First-principles data

compound  symmetry  system  functional  remark  result
BiSbSeTe2  R3m  -  PBE+D3(BJ)  -  G_H 25.14 GPa; E_VRH 62.51 GPa; elastic stiffness c11 82.15 GPa; elastic stiffness c12 21.44 GPa; elastic stiffness c13 28.25 GPa
ordered In0.5Ga0.5S0.5Se0.5  R3m  freestanding sheet, 1-layer-thick film  HSE06@PBE  doubtful  electron affinity 4.21 eV
Ga2TeSe  -  sheet  revPBE  doubtful  E_vac − E_VBM 5.31 eV
vanadium monoboride  -  (110)-oriented slab, ~8 Å thick  PBE  -  calculated E_gap 0.00 eV
CaCu5  P6/mmm  neutral copper vacancy (8-fold site), 36-atom host supercell  PBEsol  -  average nearest-neighbor outward relaxation at the defect site -0.002 Å; largest displacement of a host atom 0.037 Å
In4AlGaP4As2  Cm  -  revPBE  -  mixing enthalpy with respect to Cm In2GaP2As and Cm In2AlP2As -2.711 meV atom⁻¹
AlIn5As6  Cm  -  PET-OMAD-S (machine-learned potential)  -  mean atomic volume 27.3 Å3/atom
ordered SnTe0.5SSe0.5  Cm  freestanding sheet, 2-layer-thick film  PBE+D3(BJ)  -  energy of cleavage 0.37 J/m2